Within r2SCAN+rVV10, the band of the Sn-O stretch of OH bonded to Sn (the higher in wavenumber of 2 such; one mode per cell) at the reacting site before the step Sn-O-H* + HfCl4 → Sn-O-HfCl3* + HCl (earlier: SnCl4 binds at O-H and loses Cl as HCl, then H2O replaces the grafted group's Cl with OH, releasing HCl (three times)) on α-cristobalite SiO2(101) slab bearing 4.9 single silanols (≡Si-OH) per square nanometer of surface (simulation cell of 1.6 nm²) (remark: such values missed their lab check in r2SCAN+rVV10) is found to have a harmonic wavenumber of 629 cm-1.

The band of the antisymmetric C-H stretch of CH3 bonded to Al and Ir (the lower in wavenumber of 2 such; one mode per cell) at the reacting site before the step Cl* + AlMe2* → AlMe2Cl (earlier: AlMe2Cl monomer dissociates at its bond to Cl) on bare Ir(111) (1.0 nm² cell) was studied in r2SCAN+rVV10 (remark: such values missed their lab check in r2SCAN+rVV10), where its harmonic wavenumber equals 3026 cm-1, its anharmonic wavenumber (Morse estimate) equals 2894 cm-1 and its harmonic wavenumber with D in place of H equals 2241 cm-1.

The band of the C-H stretch of CH bonded to two C and Ru (5 modes per cell) at the reacting site after the step O-H* + RuCp2 → O-Ru(C5H5)* + CpH on hydroxylated α-Al2O3(0001), with 15.3 bridging OH per nm² (1.4 nm² cell) was studied in GGA-PBEsol (remark: such values missed their lab check in r2SCAN+rVV10; the product may have lower forms), where its harmonic wavenumber (intensity-weighted mean) equals 3118 cm-1.

Within rev-vdW-DF2, the band of the bend of CH bonded to two C and Rh (the 5th highest in wavenumber of 6 such; 2 modes per cell) at the reacting site before the step C5H5* + H* → CpH (earlier: CpH dissociates at a bond to H) on Rh(111) with no preadsorbed species (simulation cell of 1.0 nm²) (remark: such values missed their lab check in r2SCAN+rVV10) is found to have a harmonic wavenumber (intensity-weighted mean) of 874 cm-1.

Within rev-vdW-DF2, the band of the bend of GeH bonded to Ge and two Si (2 modes per cell) at the reacting site before the step Si-H* + Hf(NEtMe)4 → Si-Hf(NEtMe)3* + HNEtMe on H-passivated Si0.5Ge0.5(100)-2×1 surface with one H atom per dimer atom (simulation cell of 1.2 nm²) (remark: one random arrangement of the alloy) is found to have a harmonic wavenumber (intensity-weighted mean) of 532 cm-1.

Within r2SCAN+rVV10, the band of the bend of SiH bonded to three Si (the lower in wavenumber of 2 such; one mode per cell) beside the reacting site before the step SiH3CH3(g) → SiH2CH3* + H* (at two bonded surface atoms (bare Si and bare Si)) on otherwise H-covered Si(110) (1.3 nm² cell) is found to have a harmonic wavenumber of 588 cm-1 and a harmonic wavenumber with D in place of H of 431 cm-1.

Within GGA-PBEsol, the band of the Zn-C stretch of CH2 bonded to C and Zn (one mode per cell) at the reacting site after the step ZnEt2 → ZnEt* + Et* on p(2×2)-O on Ru(0001) at a quarter monolayer in hcp hollows (simulation cell of 1.0 nm²) (remark: such values missed their lab check in r2SCAN+rVV10; the product may have lower forms) is found to have a harmonic wavenumber of 517 cm-1.

Within r2SCAN+rVV10, a gain peak (mostly the antisymmetric C-H stretch of CH3 bonded to N; the 2nd highest in wavenumber of 3 such) in the infrared difference spectrum (after less before, reacting groups only, field normal to the surface, 20 cm-1 line width) of the step Hf(NMe2)4 → Hf(NMe2)3* + NMe2* on bare GaN(10-10) (1.0 nm² cell) (remark: the product may have lower forms) is found to have a harmonic wavenumber of 3015 cm-1.

A gain peak (mostly the O-H stretch of OH bonded to two Hf) in the infrared difference spectrum (after less before, reacting groups only, field normal to the surface, 20 cm-1 line width) of the step O-H* + O-MoO2Cl* → (O)2MoO2* + HCl (earlier: MoO2Cl2 binds at O-H and loses Cl as HCl) on hydroxylated (-111) surface of monoclinic HfO2 with 2.3 terminal OH/nm² and 2.3 bridging OH/nm² (simulation cell of 1.3 nm²) was studied in r2SCAN+rVV10 (remark: such values missed their lab check in r2SCAN+rVV10; other bonds also changed, which the equation doesn't show; the product may have lower forms), where its harmonic wavenumber equals 3836 cm-1.

The band of the antisymmetric C-H stretch of CH3 bonded to N (the lower in wavenumber of 2 such; 2 modes per cell) at the reacting site before the step N-Hf(NH2)(NEtMe)2* + NH3 → N-Hf(NH2)2(NEtMe)* + HNEtMe (earlier: Hf(NEtMe)4 binds at N-H and loses NEtMe as HNEtMe, then NH3 replaces the grafted group's NEtMe with NH2, releasing HNEtMe) on β-Si3N4(0001) surface terminated with 6.0 NH2 and 6.0 NH per nm² (simulation cell of 1.5 nm²) was studied in r2SCAN+rVV10 (remark: such values missed their lab check in r2SCAN+rVV10), where its harmonic wavenumber (intensity-weighted mean) equals 2947 cm-1, its anharmonic wavenumber (Morse estimate) equals 2812 cm-1 and its harmonic wavenumber with D in place of H equals 2180 cm-1.

Within rev-vdW-DF2, the band of the symmetric C-H stretch of CH3 bonded to N (6 modes per cell) at the reacting site after the step Hf(NMe2)4 → Hf(NMe2)3* + NMe2* on AlN(10-10), clean surface (simulation cell of 0.9 nm²) (remark: the product may have lower forms) is found to have a harmonic wavenumber (intensity-weighted mean) of 2857 cm-1.